Computed values

gaseous PtOF, name: fluorooxoplatinum / ωB97M-V//ωB97X-D3(BJ) (remark: the doublet is spin-contaminated, so the true gap may differ much; a ground state's spin is unsure) / electronic energy of the doublet relative to the quartet 0.08 eV
Cu<sub>2</sub>O(100) with 5.6 bridging OH per 100 Å² (model for the native oxide on copper), reaction Hf(NMe2)4 → Hf(NMe2)3* + NMe2* (Hf(NMe2)4 = tetrakis(dimethylamido)hafnium) at a full inhibitor layer of acetylacetone (enol) (bound by Hacac + OH* → C5H7O2* + H2O; 2.8 per nm²), 1.43 nm² cell / HSE06-D3(BJ)//r2SCAN+rVV10 (remark: not checked against measurements; a higher saddle may lie on the way; an unconfirmed saddle) / transition-state energy relative to the separated reactants 2.94 eV / reaction barrier from the adsorbed state 3.59 eV
surface reaction Mo(OH)Cl<sub>4</sub>_ads → MoOCl<sub>4</sub>_ads + H_ads on single-crystal Mo(321) / optB88-vdW//rev-vdW-DF2 (remark: the same calculation in rev-vdW-DF2 missed its lab check) / E<sub>a</sub> from the adsorbed reactant 0.86 eV
low-density amorphous InGaZnO<sub>4</sub> (5.24 g/cm³), O atom (bonded to 3 In and 1 Ga; 2.62 Å from the defect) at an O vacancy holding one H (charge +1; as H on metal; the missing O was bonded to 2 In and 1 Ga; nearest metals Ga at 1.8 Å, In at 2.3 Å, In at 2.4 Å, Ga at 3.3 Å and In at 3.4 Å) / r2SCAN meta-GGA (remark: such values missed their lab check; a learned potential made the glass) / ¹⁷O quadrupole coupling constant (C_Q) -1.78 MHz / quadrupolar asymmetry parameter η<sub>Q</sub> 0.83
cation-deficient wurtzite GaN with 2.08% of cation sites vacant to compensate Si on 6.25% of cation sites, stress-free, one quasi-random Ga44Si3N48 cell / r2SCAN+rVV10 / volumetric mass density 5.932 g/cc / effective polar-mode frequency perpendicular to the c-axis 554 1/cm / effective polar phonon frequency along the c axis 536 1/cm
O interstitial in amorphous In-Ga-Zn-O (In:Ga:Zn = 1:3:6), at a site where it rests at charge 0 as a peroxide ion, with O bonded to Ga at 1.95 Å, Zn at 2.00 Å, Zn at 2.23 Å, and O bonded to In at 2.31 Å, In at 2.36 Å / HISS (remark: a learned potential made the glass; not checked against measurements, and a related check on crystals missed; one site in one model; includes a lasting rearrangement of the glass) / trap depth E<sub>c</sub> − E<sub>t</sub> (0/-2) 1.65 eV / trap level E<sub>t</sub> − E<sub>v</sub> (0/-2) 1.85 eV
polar orthorhombic (Pca21) Hf0.5Zr0.5O2 with Be on 3.12% of the cation sites and compensating vacancies on 1.56% of the O sites, (111) film at -2% biaxial strain, one quasi-random Zr16Hf15BeO63 cell / r2SCAN+rVV10 / average Bader charge of Be 1.77 e / average Bader charge of Hf 2.72 e / average Bader charge of Zr 2.68 e / average Bader charge of O -1.36 e
Ge–Si bond oxidation in GeH<sub>3</sub>-SiH<sub>3</sub> (SiGe model cluster) by aqueous HO<sub>2</sub>⁻, 3 further explicit waters, etchant at 1 mol/L, multistep oxidation / LC-ωPBE-D3(BJ)/SMD//B3LYP-D4 (remark: this method missed its lab check) / ΔG of the reactant complex vs. separated reactants (25 °C) 31.3 kJ mol⁻¹ / ΔG‡(TS1) vs. separated reactants (Si–O formation, 25 °C) 34.9 kJ mol⁻¹ / ΔG(INT) vs. separated reactants (bond intact, 25 °C) 27.7 kJ mol⁻¹ / Gibbs energy of the second transition state relative to the separated reactants (Ge-O forms, Ge-Si breaks, O-O breaks and H transfer, 25 °C) 69.6 kJ/mol / free energy of the product complex with respect to the isolated reactants at 25 °C -416.6 kJ mol⁻¹
gas-phase dissociative ionization e⁻ + α-terpinene → C10H15⁺ (SMILES C[C](C)C1=CC=C(C)CC1) + H + 2 e⁻, parent molecule: 1-isopropyl-4-methyl-1,3-cyclohexadiene / B2GP-PLYP-D3(BJ)//ωB97X-D3(BJ) (remark: this method's mean absolute error is over its lab check's limit) / thermochemical threshold E<sub>th</sub>(0 K) 9.22 eV
α-MoSi<sub>2</sub>, Co<sub>Mo</sub> / r2SCAN meta-GGA (remark: not checked against measurements) / minimum principal component of the elastic dipole tensor (positive = expansive) -7.1 eV / intermediate eigenvalue of the elastic dipole tensor (positive for lattice expansion) -2.8 eV / largest principal value of the elastic dipole tensor (positive for lattice expansion) -2.8 eV
tetragonal (P42/nmc) HfO2 with Al on 12.5% of the cation sites and compensating vacancies on 3.12% of the O sites, with the dopants clustered on neighbouring sites, stress-free, Hf28Al4O62 cell / r2SCAN+rVV10 (remark: the tetragonal cell is distorted, and is tetragonal only on average) / volumetric mass density 9.654 g/cc / effective polar optical phonon frequency 259 1/cm
hydroxylated monoclinic HfO2(-111), with 2.3 terminal OH and 2.3 bridging OH per nm², F atom (bonded to Hf of the surface) of reacted XeF2 (split into Xe (on Hf) and 2 × F (on Hf)), coverage 0.76 per nm² / r2SCAN on r2SCAN+rVV10 geometries (remark: other products may be lower) / net Bader charge of the fluorine atom in the ground state -0.73 e / Bader charge of F with the core hole (hole charge included) 0.02 e / ΔN<sub>Bader</sub> of the adsorbate (core-hole state minus ground state, overestimates charge transfer) 0.23
a-SiO<sub>2</sub> with a Si-CH<sub>3</sub> coverage of 4.1 nm⁻², inhibitor layer of aniline (bound by aniline → C6H6N* + H*, opening a bond of the surface), 1.45 nm² cell, 0.7 molecules per nm² / r2SCAN+rVV10 (remark: one patch of a glass that a learned potential made; sensitive to the site; the slab may have a lower form; this layer may not form) / highest occupied level of the slab relative to vacuum -5.26 eV / lowest unoccupied eigenvalue of the slab, aligned to the vacuum level -1.25 eV
MeNH2 adsorbed on hydroxylated monoclinic ZrO2(-111), with 4.5 bridging OH per nm², coverage 0.75 per nm², intact / HSE06-D3//r2SCAN+rVV10 (remark: not checked against measurements; a bond of the surface opens) / adsorption energy E<sub>ads</sub> (negative = exothermic) -1.45 eV
NH<sub>2</sub>/H-terminated AlN(10-10) (one NH<sub>2</sub> per surface Al, one H per surface N), etch step *Al + *NH2 + HF(g) + H2O(g) → *Al-F + H2O(g) + NH3(g) (HF turning NH2 into NH3, with H2O as the proton's relay), 0.93 nm² cell / HSE06-D3(BJ)//r2SCAN+rVV10 / theoretical HOMO–LUMO gap of the thin slab before the step, including surface states 4.92 eV / pre-reaction highest occupied energy level of the slab with respect to vacuum -5.92 eV / slab conduction band minimum (CBM) including surface states, relative to vacuum, before reaction -1.00 eV / theoretical E<sub>g</sub> (thin slab with surface states, after the step, any gaseous product desorbed) 4.92 eV / highest occupied energy level of the slab relative to vacuum after the reaction step and removal of any gaseous product -6.23 eV / lowest unoccupied energy level of the slab relative to vacuum after the reaction step and removal of any gaseous product -1.31 eV
initially bare MgO(100), after replacing 0.7 O per nm² by 2 Br each, reaction O(surface) + Br2(g) → 2 Br(surface) + 1/2 O2(g), 1.41 nm² cell / HSE06//r2SCAN+rVV10 (remark: not checked against measurements) / average reaction energy from zero to this coverage 0.69 eV
B31 GeRh, r2SCAN structure, axes b < a < c / LAK + Boltzmann transport with a constant relaxation time (remark: the same calculation in r2SCAN missed its lab check on Hall coefficients for a constant mean free path; a component's sign depends on the scattering that is assumed; so anisotropic that a polycrystal's value can lie far from the mean) / weak-field ordinary Hall coefficient at 295 K with the magnetic field along the a axis 3.14 ×10⁻¹⁰ m³/C / normal Hall coefficient at 295 K (low field along b, negative for n-type conduction) -1.09 ×10⁻¹⁰ m³/C / initial slope dρ_H/dB of the ordinary Hall resistivity at 295 K for B ∥ c (negative if electron-like) 3.31 ×10⁻¹⁰ m³/C / 295 K ordinary Hall coeff. (low field, avg. over directions, − for electrons, + for holes) 1.79 ×10⁻¹⁰ m³/C
the gas-phase dissociation AsOCl⁺ → AsCl + O⁺ / ωB97M-V//ωB97X-D3(BJ) (remark: not checked against measurements) / dissociation energy at 0 K 8.25 eV
Ta(CH<sub>3</sub>)<sub>3</sub>Cl<sub>2</sub>* + SiH<sub>3</sub>* → Ta(CH<sub>3</sub>)<sub>3</sub>Cl* + SiH<sub>3</sub>Cl* on TaSi<sub>2</sub>(10-12) (Si termination) / RPBE//rev-vdW-DF2 (remark: this method puts whole depositions too far uphill) / ΔE<sub>r</sub> (each adsorbed species calculated separately) -0.19 eV
4H-CSi (space group P6<sub>3</sub>mc), vacancy-mediated arsenic diffusion on the silicon sublattice, path: the lowest for long-range travel, charge +1 / r2SCAN meta-GGA (remark: a change of spin could lower the barrier; a rival form or path lies close; not checked against measurements) / E<sub>m</sub>(ΔV/V<sub>0</sub> = -1.5%, hydrostatic strain) 5.861 eV / E<sub>m</sub>(ΔV/V<sub>0</sub> = +1.5%, hydrostatic strain) 5.439 eV / diffusion barrier at -2% equibiaxial strain in the (001) plane 5.911 eV / diffusion barrier at +2% equibiaxial strain in the (001) plane 5.384 eV / minimum hopping barrier among orientations at ε = -1% under uniaxial stress σ ∥ [100] 5.561 eV / minimum hopping barrier among orientations at ε = +1% under uniaxial stress σ ∥ [100] 5.557 eV
C substituting for Si at the coincidence interface of Si-terminated NiSi2(111) with Ti-terminated TiN(111), one solute atom per 0.88 nm², matched at 7:12 surface cells, rotated by 10.9°, TiN strained by -2.8% and -2.8% / r2SCAN meta-GGA (remark: not checked against measurements; an idealized interface, with no sites tried inside the TiN) / min E<sub>seg</sub> vs. substitutional solute in bulk NiSi<sub>2</sub> (E<sub>seg</sub> < 0: segregation favored) -2.16 eV
V_O near the a-HfO<sub>2</sub>/a-In<sub>3</sub>GaZn<sub>2</sub>O<sub>8</sub> interface, 6.4 Å into the amorphous In3GaZn2O8 from interface 1 / r2SCAN meta-GGA (remark: one site in one model; shallow levels aren't counted; a lower structure may be missing) / equilibrium charge state over the entire bandgap of amorphous In<sub>3</sub>GaZn<sub>2</sub>O<sub>8</sub> 2 e
tetragonal (P42/nmc) phase of HfO<sub>2</sub> doped with Y on 6.25% of cation sites, with 1.56% of the O sites vacant for charge compensation, clamped to the polar phase's (001) plane at +1% biaxial strain, in its own lowest orientation, one quasi-random Hf30Y2O63 cell / r2SCAN+rVV10 (remark: this method missed its lab check; the tetragonal cell is distorted, and is tetragonal only on average) / mean static relative permittivity at constant strain 30.3 / static κ normal to the film at fixed strain, in-plane fourfold axis 30.3 / smallest eigenvalue of the static ε<sub>r</sub> tensor at zero strain change 17.1 / intermediate principal component of the static permittivity tensor (clamped) 28.0 / largest principal static dielectric constant at fixed strain 45.9
FSG (SiOF) with 7 at.% F (modeled as Si<sub>36</sub>F<sub>8</sub>O<sub>68</sub>), reaction Si-O + HCl → Si-Cl + H-O of one molecule with one Si-O bond, mean over 3 typical bonds / PBE0-D3(BJ) on r2SCAN+rVV10 geometries (remark: the same calculation in r2SCAN+rVV10 missed its lab check on reaction energies; the glass is a bond-switching model; at some sites the attacked bond doesn't fully break) / overall reaction energy from the free gas molecule and guest-free glass to the product (negative if downhill) 0.96 eV